Computed values

formula & case & method & remark & smallest separation between an Br atom of the molecule and an H atom of an inhibitor [angstrom] & z-position of the precursor Ti relative to the top heavy atom of the undisturbed layer [angstrom] & Bader net charge of the adsorbate [e] \\
\hline
bare TiN(100) & TiBr4 adsorbed on a full inhibitor layer of butanethiol (bound by BuSH → C4H9S* + ½ H2; 5.6 per nm²), less one molecule per cell,, 1.78 nm² cell & r²SCAN+rVV10 & the reference layer relaxed to a lower form & 2.98 & 2.6 & -0.19 \\
bare copper(111) & TiBr4 adsorbed on a full inhibitor layer of aniline (bound by aniline → C6H6N* + ½ H2; 5.4 per nm²), simulation cell cross-section 1.48 nm² & r²SCAN+rVV10 & - & 3.00 & 3.9 & -0.18 \\